Calculations on Na5Mg3Mn2Se10 in C2/m with r²SCAN (remark: the magnetic order is undecided) yield a magnetic moment of 0.27 Bohr magnetons per atom.
Calculations on Rb3AgO2 in C2/c with HSE yield a calculated lowest direct bandgap of 2.50 eV.
Calculations on LuMg3 in R-3m, No. 166 with r²SCAN yield a formation energy per atom of -0.01 eV per atom.
Calculations on NaGeNbO5 in C2/c, No. 15 with r²SCAN yield a magnetic moment of 0.00 Bohr magnetons per atom.